Simulation summary

formula, symmetry, method, remark, log moment slope with log volume, hydrostatic bulk modulus [GPa]
Tb3Co2Ge4, C2/m, DFT (r2SCAN), 4f moments left out, 1.92, 97.8
Nb2CrB2, P4/mbm, DFT (r2SCAN), -, 15.1, 266